DFT results

| Formula | Space group | Functional | Result |
|---|---|---|---|
| Ag1 H6 Ir1 K2 | P-3m1, no. 164 | r2SCAN-L | m_e* 0.67 m₀ |
| Cd2 S3 Se2 Zn3 | Imm2, no. 44 | r²SCAN | m_e* 0.15 m₀ |
| CsBeAs | P4/nmm | PBEsol | incompressibility 11 GPa |
| Ru1 Ti2 | I4/mmm, no. 139 | PBEsol | ρλ along the c-axis 17.87 10⁻¹⁶ Ω m²; structural energy difference relative to the P4/mmm form -15.19 meV per atom |